DFT results

mBEEF predicts that a neutral B vacancy in hP16-WB3 in P63/mmc (48-atom cell, B-rich) (remark: doubtful: it includes the strain energy of another functional's geometry) has a defect formation enthalpy ΔH_f of 2.47 eV.
DFT-HSE06 gives the (110) surface of MgZrZn2 in P4/mmm (6.5 Å film) (remark: doubtful: it includes the strain energy of another functional's geometry) a specific surface energy of 1.29 J/m².
DFT-HSE06 gives neutral H at an interstitial site in Ti2NbC3 in P-3m1 (supercell of 24 atoms) a DOS near E_F (about ±0.4 eV) of 0.205 states/eV per atom.
DFT-PBEsol predicts that a neutral N vacancy (next to 6 La) in Ni2La3N3P2 in I4/mmm (50-site supercell, all Δμ = 0 relative to the elemental phases) has a defect formation enthalpy ΔH_f of 2.41 eV.
DFT-HSE06 gives a (100)-oriented SnCuCa surface in P4/nmm (slab thickness = 11.1 Å) a calculated E_g of 0.00 eV.
DFT-r2SCAN gives a (100)-oriented CuFrO surface in Cmcm (slab thickness = 6.1 Å) an electron affinity (EA) of 0.98 eV.
HSEsol predicts that the (110) surface of VW3Cr4 in P4/mmm (10.5 Å film) has a DOS near E_F (about ±0.2 eV) of 0.565 states/eV per atom.
BEEF-vdW gives Pu4S3OF4 in I-42m (remark: doubtful: it includes the strain energy of another functional's geometry) an enthalpy of formation of -2.75 eV/atom.